First-principles data

trigonal Te, -3% uniaxial strain along [1-100] by PET-OMat-S+D3(BJ) (machine-learned potential) => lowest zone-centre optic mode frequency (negative when imaginary) 78.82 cm⁻¹
Y2GaSn2As (space group Amm2, #38) by PET-OMAD-S (machine-learned potential) => modulus of rigidity (Hill average) 24.78 GPa, E_Hill 66.37 GPa, Voigt-Reuss-Hill Poisson ratio ν_VRH 0.339, longitudinal wave speed c_L in a polycrystal 3.884 km/s, transverse wave speed c_T in a polycrystalline solid 1.917 km/s, Debye temperature from elastic wave velocities 225.4 K
HfZr4O10 (space group I4/m), -1.5% biaxial strain in the (001) plane by LDA => conduction-band effective mass 0.70 m₀
Na2TaNbO6 (space group R3, #146), +1.5% biaxial strain in the (0001) plane by PBE (remark: doubtful: the k-points may have missed a band edge, or a crossing of bands) => conduction-band effective mass 2.98 m₀
AgCu2Al (space group R-3m, #166), at 16 GPa by PBE => cell length a 4.153 Å, cell length c 20.41 Å, crystal density 8.561 g/cm3, ⟨d_NN⟩ 2.473 Å, minimum distance from Al to its nearest neighbors 2.514 Å, longest Al–X distance (X = first-shell neighbor) 2.839 Å
Nb2CN (space group P3m1, #156), +3% biaxial strain in the (0001) plane by PBEsol => V/N 13.5 Å³/atom
LaBi2O4Cl (space group P4/mmm) by PET-OMat-S (machine-learned potential) (remark: without LO-TO splitting) => top zone-centre optical mode 518 cm⁻¹
HfNiPb (space group F-43m) by PBE => lowest zone-centre optic mode frequency (negative when imaginary) 135.4 cm⁻¹